MACE-MPA-0 (machine-learned potential) gives Sr2PbHfO6 (Fm-3m) (remark: without LO-TO splitting) a highest phonon wavenumber at q = 0 (without LO–TO splitting) of 775 1/cm.
BLYP predicts that MnSe (R3̄m) (at a pressure of 4 GPa) has a calculated band gap Eg of 0.48 eV. Experiment gives MnSe (NaCl type, Fm-3m) at ambient pressure a band gap of 2.5 eV.